First-principles data

We ran r2SCAN+rVV10 on a freestanding HfO2 membrane with (-101) faces and 8 cation layers, derived from the monoclinic P21/c polymorph (adsorbate density 3 H2O/35 Å² on each face) (remark: not checked against measurements; sensitive to the arrangement of H) and found that its average metal–oxygen bond distance for O bonded to 3 cations on the side with the higher vacuum level is 2.10 angstrom, its average partial charge (Bader) of O with cation coordination number 3 at the higher-vacuum-level termination is -1.30 e, its average bond length of OH bonded to 1 cation on the surface with the higher vacuum level is 2.11 angstrom, its average OH Bader charge on the termination with the higher vacuum level (species bound to 1 cation) is -0.69 e, its average bond length of 2-fold cation-coordinated OH at the termination with the higher vacuum level is 2.15 angstrom and its average Bader charge q(OH) at sites with 2 nearest-neighbour cations on the face of higher vacuum level is -0.68 e. We ran r2SCAN+rVV10 on an isolated ZrO2(111) slab of 5 cation planes built from the cubic P-43m phase (at -1.5% biaxial strain, bare, held to its symmetry) (remark: not checked against measurements; keeps its phase only while its symmetry is held) and found that its mean bond length of oxygen with 3 cation neighbours on the negatively polarised face is 2.21 angstrom, its ⟨q_Bader⟩ of O bound to 3 cations at the P− face is -1.34 e, its mean bond length of oxygen with 4 cation neighbours on the negatively polarised face is 2.19 angstrom and its ⟨q_Bader⟩ of O bound to 4 cations at the P− face is -1.35 e. We ran r2SCAN+rVV10 on a free-standing (101) slab of polar orthorhombic (Pca21) Hf0.5Zr0.5O2 with 8 cation layers (polar axis along c, alternating Hf and Zr planes, 1 H2O adsorbed per 37 Å² surface cell on each side) (remark: not checked against measurements; it may have no barrier to the lower form; only metastable) and found that its mean bond length of oxygen with 3 cation neighbours on the negatively polarised face is 2.10 angstrom, its ⟨q_Bader⟩ of O bound to 3 cations at the P− face is -1.31 e, its d_avg(OH–cation) for 1-coordinate OH at the negative polar surface is 1.95 angstrom and its average Bader charge qB of OH attached to 1 cation on the negatively polarised face is -0.63 e.